Simulation summary

| Crystal | Symmetry | experiment | Theory | Shear modulus μ [GPa] | Modulus of elasticity [GPa] |
|---|---|---|---|---|---|
| Cu16Zn7FeSn8S32 | I-4, No. 82 | - | r2SCAN meta-GGA | 32 | 84 |
| DyIr2Si2 | I4/mmm, No. 139 | - | r2SCAN meta-GGA | 116 | 289 |
| Ni2TiAl | Fm-3m, No. 225 | Ni2TiAl (phase not stated): Young's modulus 262.3 GPa (reaction phase in brazed joint, nanoindentation) | r2SCAN meta-GGA | 71 | 189 |
| MnOs | Pmma, No. 51 | - | r2SCAN meta-GGA | 115 | 291 |
| Au3HfTe4 | P-43m, No. 215 | - | r2SCAN meta-GGA | 14 | 36 |
| Zr2Pd | Fd-3m | - | r2SCAN+rVV10 | 24 | 68 |
| TmRhAl | Pnma, No. 62 | - | r2SCAN meta-GGA | 39 | 105 |
| scandium aluminate | Pm-3m, No. 221 | ScAlO3 (perovskite, Pnma): shear modulus 140 GPa (isotropic aggregate value) | r2SCAN meta-GGA | 147 | 362 |
| Zr6Ru7Al16 | Fm-3m | - | r2SCAN+rVV10 | 78 | 201 |
| SiPN3 | P21, No. 4 | - | r2SCAN meta-GGA | 117 | 277 |
| PtIn31Sb32 | P-43m, No. 215 | - | r2SCAN+rVV10 | 16 | 44 |
| Fe5Sn7 | I4mm, No. 107 | - | r2SCAN meta-GGA | 40 | 99 |
| Bi2AsSe2 | C2/m, No. 12 | - | r2SCAN+D4 | 20 | 50 |
| CaAc3 | P63/mmc, No. 194 | - | GGA-PBEsol | 14 | 36 |
| UPtSi | C2/m, No. 12 | - | r2SCAN meta-GGA | 58 | 151 |
| Hg2CdSe2S | Cm, No. 8 | - | r2SCAN+rVV10 | 13 | 37 |
| DyWB4 | Pbam, No. 55 | - | r2SCAN+rVV10 | 212 | 488 |
| Sm2Ir2Ga | Immm | - | r2SCAN meta-GGA | 37 | 101 |
| Sc3S2 | R-3m, No. 166 | - | r2SCAN meta-GGA | 46 | 118 |
| LaRh3 | Pm-3m | - | r2SCAN meta-GGA | 63 | 165 |
| Ca3Mo2O7 | Cc, No. 9 | - | r2SCAN+U | 68 | 177 |
| Li3CeBi2 | P-3m1, No. 164 | - | r2SCAN+rVV10 | 30 | 72 |
| Ba6Sb3O2 | I4/mmm, No. 139 | - | r2SCAN+rVV10 | 15 | 41 |
| Zn2Co3O8 | P4332, No. 212 | - | r2SCAN meta-GGA | 60 | 160 |
| Ca2SiN2 | P42/mbc, No. 135 | - | r2SCAN meta-GGA | 56 | 139 |
| La2YNi | Pnma | - | r2SCAN meta-GGA | 13 | 35 |
| HfGeS | P4/nmm, No. 129 | - | r2SCAN+rVV10 | 91 | 224 |
| CeCo2GeC | Cmcm, No. 63 | - | r2SCAN meta-GGA | 82 | 208 |
| Ti6BAs2 | P-62m, No. 189 | - | r2SCAN meta-GGA | 105 | 257 |
| Nb3Tc2 | I4/mmm, No. 139 | - | r2SCAN meta-GGA | 106 | 277 |
| CdZn2S3 | Cc, No. 9 | - | r2SCAN+rVV10 | 27 | 73 |
| Sc3Bi2Te | P63/mmc, No. 194 | - | r2SCAN meta-GGA | 38 | 95 |